Computed values

Formula & Space group & Case & Functional & Remark & Thermopower at 900 K for a doping level of 1e+18 cm⁻³ [μV/K] & Thermopower at 900 K for a doping level of 1e+19 cm⁻³ [μV/K] & Thermopower at 900 K for a doping level of 1e+20 cm⁻³ [μV/K] & Thermopower at 900 K for a doping level of 1e+21 cm⁻³ [μV/K] \\
\hline
orthorhombic KCuZrSe3 & Cmcm & hole-type charge carriers & r²SCAN+SOC & The undoped crystal's own electrons and holes change the coefficient by 10 μV/K or more up to 10¹⁹ per cm³ at 600 K and up to 10¹⁹ at 900 K, and the second set's often at heavier doping and lower temperature too. Those values hang on the gap, and on giving electrons and holes the same relaxation time. r2SCAN usually makes a gap too narrow. HSE06 gives these bands a gap of 0.96 eV & 31 & 161 & 208 & 75 \\
TaCl4 & C2/m & electrons & r²SCAN+SOC & The undoped crystal's own electrons and holes change the coefficient by 10 μV/K or more up to 10¹⁸ per cm³ at 900 K, and the second set's often at heavier doping and lower temperature too. Those values hang on the gap, and on giving electrons and holes the same relaxation time. r2SCAN usually makes a gap too narrow. HSE06 gives these bands a gap of 2.09 eV & -729 & -542 & -344 & -145 \\